First-principles data

Calculations on Mg4RhAg2 [R-3m] with r²SCAN (remark: metallic, and in good metals electrons carry most of the heat) yield a K/μ of 2.39, a longitudinal speed of sound of 4.48 km/s, a S-wave velocity VS of 2.32 km/s, an average elastic wave velocity vm of 2.60 km/s, a Debye characteristic temperature of 291 K and a minimum phonon thermal conductivity of 0.72 W/(m K). With r²SCAN, we obtain for TiVFe2 [Fm-3m] an optical dielectric constant (real part, 633 nm) of -0.26 and an imaginary part of the relative permittivity at 633 nm of 19. Calculations on BaTbIO6 [P312] with r²SCAN yield an electron band mass of 0.61 m₀. With r²SCAN, we obtain for Sc2Pd2Zn [Immm] a volume-normalized absorption cross section of a small nanosphere in water (400–700 nm) of 22 μm²/μm³ and a volume-normalized absorption cross section of a small nanosphere in water (700–1350 nm) of 6.0 μm²/μm³. With r2SCAN+U, we obtain for TlInPuCl6 [Pc] an EFG Vzz (Tl) of 4.30 ×10²¹ V/m², an EFG asymmetry parameter η at the Tl site of 0.37, an EFG Vzz (In) of -1.29 ×10²¹ V/m², an EFG asymmetry parameter η at the In site of 0.79, an absolute value of eQV_zz/h at the indium nucleus of 24.2 MHz and a highest-frequency In NQR line of 3.81 MHz. With r²SCAN, we obtain for CuGeTeO6 [C2/c] a minimum Ge–O interatomic distance of 1.87 Å, a minimum Te–O interatomic distance of 1.90 Å and a minimum Cu–O interatomic distance of 2.00 Å. With r²SCAN, we obtain for Sr2RhPdGa4 [Amm2] a Ga 4p orbital occupancy per atom of 2.3 and a centroid of the occupied Ga 4p PDOS (EF = 0) of -2.65 eV. Calculations on C14H16O2 [P-1] with HSE06 yield a calculated bandgap energy of 5.69 eV. With r²SCAN, we obtain for La12Ni6Au [Im-3] a ⟨q_Bader⟩(La) of 0.88 e, a ⟨q_Bader⟩(Ni) of -1.34 e and a ⟨q_Bader⟩(Au) of -2.03 e. With r2SCAN+U, we obtain for NiSn2F6 [C2/c] a hole mass mh at 13 degrees from [10−1] of 2.2 m₀, a b-axis hole mass mh,b of 8.2 m₀ and a hole mass mh at 19 degrees from [101] of 9.6 m₀. With r²SCAN, we obtain for MgZn6Ga [Pmm2] an EFG Vzz (Mg) of 0.31 ×10²¹ V/m², an EFG asymmetry parameter η at the Mg site of 0.21, an absolute value of eQV_zz/h at the magnesium nucleus of 1.49 MHz, a highest-frequency Mg NQR line of 0.443 MHz, an EFG Vzz (Ga) of 2.40 ×10²¹ V/m² and an EFG asymmetry parameter η at the Ga site of 0.32. With r2SCAN+rVV10, we obtain for RbPrHgSe3 [Cmcm] an electron band mass of 0.26 m₀.